First-principles data

clean (001)-oriented C54 TiSi$_{2}$ surface, surface Si atom (bonded to 4 Ti and 2 Si, and to Mg of the adsorbate; level with the adsorbate-free surface's top heavy atom; one of 2 alike) beside intact adsorbed MgCp2, coverage 0.64 per nm²
functional: r²SCAN+rVV10
remark: the thin slab distorts; the surface is metastable, as it has a lower form; partly dissociated, with a bond stretched by over 18%
shortest bond length Si-Ti: 2.55 Å
longest bond length Si-Ti: 2.78 Å
shortest bond length Si-Si: 2.58 Å
longest bond length Si-Si: 2.60 Å
bond length Si-Mg (to the adsorbate): 2.87 Å